compound, symmetry, case, method, result
tantalum vanadium nitride (TaVN₂), P-6, at 6 GPa, DFT-PBEsol, volume 10.0 Å³ per atom
SiGeP₂O, P2₁, ε_biax = +1% in the (010) plane, DFT-PBEsol, mean electron effective mass 0.39 electron masses